Computed values

hydroxylated wurtzite ZnO(0001), with 5.6 bridging OH per nm², Si atom (in Cl5Si2; bonded to 2 Cl and Si, and to O of the surface) of reacted Si2Cl6 (split into Cl5Si2 (on O) and Cl (on Zn)), coverage 0.92 per nm² by PBEsol ΔSCF on r2SCAN+rVV10 geometries (remark: not checked against measurements; the slab has an unscreened polarization field; other products may be lower) => core-level Si 2p3/2 binding-energy shift (relative to Si bonded to 3 Cl and Si in gaseous Si2Cl6) -3.50 eV
IrAl in Pm-3m, Mn on Ir's site by r2SCAN (remark: not checked against measurements; the ideal crystal is unstable in this method; may not be converged with the cell's size) => solution energy (against bulk Mn and bulk Ir) 0.91 eV
HfSiO4 in I41/amd, F on O's site next to N on O's site, in its lowest form at each charge by r2SCAN (remark: its two charges lie on unlike sites or axes; not checked against measurements) => transition level above valence band (+1/0) 1.34 eV, pressure coefficient of the transition level's height above the valence band (+1/0) -4 meV/GPa, pressure coefficient of the transition level's depth below the conduction band (+1/0) 29 meV/GPa
gas-phase ion-pair formation e⁻ + P(NEt2)2(OH) → P(NEt2)(OH)⁻ + NEt2⁺ (rearranged) + e⁻ by PBE0-D3(BJ)//ωB97X-D3(BJ) (remark: not checked against measurements) => thermochemical threshold energy at 0 K 7.58 eV
beta-Ga₂O₃ in C2/m, #12, Cd on the Ga site, global-minimum configuration found for each charge state by HSE06 (remark: the supercell may bias an open shell's anisotropy; not checked against measurements) => slope of the formation energy with tensile biaxial strain in the (001) plane (charge +1, Fermi level at the valence band top) -130 meV/%, slope of the formation energy with tensile strain under uniaxial stress along [100] (charge +1, Fermi level at the valence band top) -12 meV/%
perovskite-type BaTiO₃ in which strontium replaces 1 of the barium atoms and hafnium replaces 1 of the titanium atoms in 8 formula units, one SQS supercell relaxed to zero stress, R3m symmetry, a_pc ≤ b_pc ≤ c_pc, monodomain, fixed-strain response at T = 0 K by r2SCAN+rVV10 with PBEsol's Born charges and ε∞ (remark: this method missed its lab check; the cell is polar, so this may be a frozen ferroelectric's response) => lowest principal static permittivity 31.3, middle principal static permittivity 50.0, highest principal static permittivity 50.0
Ti-doped t-ZrO₂ (P42/nmc, 12.5% Ti on cation sites), +2% biaxial strain relative to the polar phase's (111) plane, lowest-energy orientation for this phase, one Zr₂₈Ti₄O₆₄ SQS cell by HSE06 on r2SCAN+rVV10 geometries (remark: the same calculation in r2SCAN+rVV10 missed its lab check; the polar phase is strongly distorted; the tetragonal cell is distorted, and is tetragonal only on average) => energy relative to the polar Pca21 film 1.0 meV per formula unit
bare (101̄0) face of beta-Si₃N₄, Hf atom (bonded to 4 Cl, and to 2 N of the surface) of intact adsorbed HfCl4, adsorbed at an areal density of 0.76/nm² by r2SCAN on r2SCAN+rVV10 geometries (remark: partly dissociated, with a bond stretched by over 18%; at best metastable, as a reacted form is lower; less sure, as electrons probably drifted into a level that the hole pulls down) => Bader charge of Hf (with the core hole, counting its charge) 2.33 e, adsorbate's gain of Bader electrons with the core hole (which overstates the charge transfer) 0.46
ZrSSe (Se-Zr-S from the bottom) on SnSe₂ bilayer with the SnSe₂ layer on AbC and the ZrSSe layer on CbA sites, stacking written from the bottom layer up, anion sites capitalized, lattice mismatch fully accommodated by strain by HSE06-D3(BJ) on r2SCAN+rVV10 geometries (remark: not checked against measurements; sensitive to the layer spacing, which this method didn't relax) => energy relative to AbC AcB stacking 108.64 meV per unit cell
AlN, Zr on the Al site complexed with Zr on the Al site, charge -1, spin 1/2, about Cs symmetry, nucleus: N with 3 Al at 1.87 to 1.88 Å and 2 Zr at 2.17 to 2.62 Å, 2.62 Å from the atom with the most spin by DD-PBE0 on HSE06 geometries => isotropic ¹⁴N hyperfine coupling a -1.39 MHz, axial ¹⁴N hyperfine coupling b (A∥ = a + 2b) 1.50 MHz, quadrupole coupling eQVzz/h of ¹⁴N -1.04 MHz, net spin on the atom (in its Voronoi cell) 0.044 electrons
quartz (O₂Si) in P3₂21, #154, C on the Si site complexed with S on the O site, charge +1, spin 1/2, about C1 symmetry, nucleus: O with 2 Si at 1.61 Å, 3.15 Å from the atom with the most spin by DD-PBE0 on HSE06 geometries => isotropic ¹⁷O hyperfine coupling a -3.26 MHz, axial ¹⁷O hyperfine coupling b (A∥ = a + 2b) -1.14 MHz, quadrupole coupling eQVzz/h of ¹⁷O -5.49 MHz, net spin on the atom (in its Voronoi cell) 0.008 electrons
orthorhombic O₃PbZr, Hf on the Pb site, site 4g, CN = 4 (O), d_avg = 2.50 Å, Δμ_i = 0 vs. the pure elements by HSE06 (remark: not converged with the cell's size; a hybrid suits this metal reservoir poorly; not checked against measurements) => formation energy with Fermi level at valence band top (charge -1) 0.95 eV
P42/nmc tetragonal Hf₀.₅Zr₀.₅O₂ containing 3.12% gallium and 3.12% phosphorus on the metal sites, fully relaxed Hf₁₅Zr₁₅GaPO₆₄ supercell, one special quasi-random structure by LDA (remark: the same calculation in r2SCAN+rVV10 missed its lab check; linear only in small fields) => mean static permittivity (at fixed strain) 42.2, lowest principal static permittivity (at fixed strain) 24.9, middle principal static permittivity (at fixed strain) 47.0, highest principal static permittivity (at fixed strain) 54.6
the aqueous cleavage of the Si-N bond of Si(NH2)(OH)2-NHSiH3 (a cluster model of silicon nitride) by HF with HCl, 3 further explicit waters, etchant at 1 mol/L, its parts already together, associative path by r2SCAN-D4/SMD//B3LYP-D4 (remark: this method missed its lab check; probably overstates the barrier, as another protonated group would leave first; rough, as its top isn't a saddle; ωB97M-V's Si-N barriers are far below those from measured etch rates) => Gibbs energy barrier at 25 °C (largest rise from the reactants or any minimum reached first) 19.3 kJ/mol, log10 of the Eyring rate per bond in s⁻¹ (25 °C, 1 mol/L of preassociated etchant) 9.4
amorphous In-Ga-Zn oxide (In:Ga:Zn = 1:3:6), O atom (bonded to 2 In and 2 Zn; 2.93 Å from the defect) at an O vacancy (charge +2; the missing O was bonded to 3 In and 1 Zn; nearest metals Zn at 2.4 Å, In at 2.4 Å, In at 2.5 Å, In at 2.7 Å and In at 2.9 Å) by HSE06 on r2SCAN geometries (remark: such values missed their lab check; a learned potential made the glass; includes a lasting rearrangement of the glass; the sign means little, as η is near 1) => quadrupole coupling C_Q of ¹⁷O -4.47 MHz
reaction Rh(EtCp)(cod)* → Rh(cyclo[CH2CH2CHCHCH2CHCHCH])(EtCp)* + H* on Rh(211) precovered with 1.1 (EtCp) per nm², 1.78 nm² cell, cod: 1,5-cyclooctadiene by optB88-vdW//rev-vdW-DF2 (remark: the same calculation in rev-vdW-DF2 missed its lab check on clean surfaces' barriers; an adsorbate's ring lies on the surface, and has nearly left its metal) => activation barrier from the adsorbed reactant 1.05 eV